Simulation summary

We ran r2SCAN+rVV10 on Ca₂Ga₂I (space group #194) and found that its maximum directional plasma frequency ωp,max is 2.54 eV and its intermediate-to-minimum plasma frequency ratio is 4.0.

We ran r2SCAN+rVV10 on PdPtAs₄ (space group #14) and found that its maximum directional plasma frequency ωp,max is 0.95 eV.

When Ta₃WBC₃ (space group #63) is calculated with r2SCAN+rVV10, the maximum directional plasma frequency ωp,max is 6.77 eV and the plasma frequency spread Δωp (max − min) is 4.50 eV.

We ran r2SCAN+rVV10 on Ca₇Tl₂N₂Te (space group #65) and found that its maximum directional plasma frequency ωp,max is 1.22 eV and its plasma frequency spread Δωp (max − min) is 0.19 eV.

We ran r2SCAN+rVV10 on ScNb3C4 (space group P4/mmm) and found that its maximum directional plasma frequency ωp,max is 5.51 eV and its plasma frequency spread Δωp (max − min) is 1.67 eV.

When ordered Ta₀.₅Nb₂.₅Te₂ (space group #99) is calculated with r2SCAN+rVV10, the maximum directional plasma frequency ωp,max is 5.03 eV and the plasma frequency spread Δωp (max − min) is 3.60 eV.

When Ti8CO4 (space group P-4m2) is calculated with r2SCAN+rVV10, the maximum directional plasma frequency ωp,max is 2.28 eV and the plasma frequency spread Δωp (max − min) is 0.06 eV.

When NdPtAsO (space group #129) is calculated with r2SCAN+rVV10, the maximum directional plasma frequency ωp,max is 5.26 eV and the plasma frequency spread Δωp (max − min) is 4.55 eV.

When Ca₃In₄N₂ (space group #139) is calculated with r2SCAN+rVV10, the maximum directional plasma frequency ωp,max is 6.09 eV and the plasma frequency spread Δωp (max − min) is 5.34 eV.

We ran r2SCAN+rVV10 on Lu5Pd2Bi (space group I4/mcm) and found that its maximum directional plasma frequency ωp,max is 2.32 eV and its plasma frequency spread Δωp (max − min) is 0.25 eV.

When Ca3Pt2AuAs3 (space group P-6m2) is calculated with r2SCAN+rVV10, the maximum directional plasma frequency ωp,max is 5.22 eV and the plasma frequency spread Δωp (max − min) is 4.23 eV.

We ran r2SCAN+rVV10 on YZn₁₀Al₂ (space group #71) and found that its maximum directional plasma frequency ωp,max is 6.16 eV and its plasma frequency spread Δωp (max − min) is 1.51 eV.

We ran r2SCAN+rVV10 on CsInSb (space group #129) and found that its maximum directional plasma frequency ωp,max is 4.63 eV and its plasma frequency spread Δωp (max − min) is 4.02 eV.

When PdPt2Tl3 (space group Cmmm) is calculated with r2SCAN+rVV10, the maximum directional plasma frequency ωp,max is 8.28 eV and the plasma frequency spread Δωp (max − min) is 5.28 eV.

We ran r2SCAN+rVV10 on NdPt₂B₂C (space group #139) and found that its maximum directional plasma frequency ωp,max is 5.18 eV and its plasma frequency spread Δωp (max − min) is 0.15 eV.

When GeNb₃Te₃ (space group #176) is calculated with r2SCAN+rVV10, the maximum directional plasma frequency ωp,max is 2.19 eV and the maximum-to-minimum plasma frequency ratio is 1.62.

We ran r2SCAN+rVV10 on Th₃Pd₄ (space group #148) and found that its maximum directional plasma frequency ωp,max is 3.10 eV and its plasma frequency spread Δωp (max − min) is 0.77 eV.

When Pt₃HgIn₂ (space group #191) is calculated with r2SCAN+rVV10, the maximum directional plasma frequency ωp,max is 8.00 eV and the plasma frequency spread Δωp (max − min) is 4.14 eV.

When Na2SrPdBi4 (space group P4/nmm) is calculated with r2SCAN+rVV10, the maximum directional plasma frequency ωp,max is 7.28 eV and the plasma frequency spread Δωp (max − min) is 5.45 eV.

We ran r2SCAN+rVV10 on Lu2CBi (space group P63/mmc) and found that its maximum directional plasma frequency ωp,max is 5.39 eV and its plasma frequency spread Δωp (max − min) is 4.15 eV.

We ran r2SCAN+rVV10 on TaPb7Se2 (space group P3m1) and found that its maximum directional plasma frequency ωp,max is 6.33 eV and its plasma frequency spread Δωp (max − min) is 2.51 eV.

When Pt₅HgSe (space group #123) is calculated with r2SCAN+rVV10, the maximum directional plasma frequency ωp,max is 3.51 eV and the plasma frequency spread Δωp (max − min) is 0.13 eV.

We ran r2SCAN+rVV10 on Ti2In12N (space group P-3m1) and found that its maximum directional plasma frequency ωp,max is 7.06 eV and its plasma frequency spread Δωp (max − min) is 4.01 eV.

We ran r2SCAN+rVV10 on LiAlH (space group P4/mmm) and found that its maximum directional plasma frequency ωp,max is 7.65 eV and its plasma frequency spread Δωp (max − min) is 6.13 eV.

We ran r2SCAN+rVV10 on CoPtCu₂Au₇O₂ (space group #156) and found that its maximum directional plasma frequency ωp,max is 7.15 eV and its plasma frequency spread Δωp (max − min) is 5.93 eV.

When La₃Cu₄P₄O₂ (space group #139) is calculated with r2SCAN+rVV10, the maximum directional plasma frequency ωp,max is 3.23 eV and the plasma frequency spread Δωp (max − min) is 2.21 eV.

When Ta₂Te (space group #129) is calculated with r2SCAN+rVV10, the maximum directional plasma frequency ωp,max is 2.61 eV and the average in-plane plasma frequency is 2.61 eV.

We ran r2SCAN+rVV10 on iridium ditelluride (IrTe₂) (space group #164) and found that its maximum directional plasma frequency ωp,max is 5.47 eV and its plasma frequency spread Δωp (max − min) is 1.50 eV.

We ran r2SCAN+rVV10 on Ti₂InB₂ (space group #187) and found that its maximum directional plasma frequency ωp,max is 4.26 eV and its plasma frequency spread Δωp (max − min) is 2.09 eV.

We ran r2SCAN+rVV10 on Ca₂PdH₄ (space group #139) and found that its maximum directional plasma frequency ωp,max is 4.03 eV and its plasma frequency spread Δωp (max − min) is 2.35 eV.

We ran r2SCAN+rVV10 on PrB2C2 (space group P4/mbm) and found that its maximum directional plasma frequency ωp,max is 5.31 eV and its plasma frequency spread Δωp (max − min) is 0.36 eV.

When La₃NbSb₅ (space group #193) is calculated with r2SCAN+rVV10, the maximum directional plasma frequency ωp,max is 3.84 eV and the plasma frequency spread Δωp (max − min) is 1.83 eV.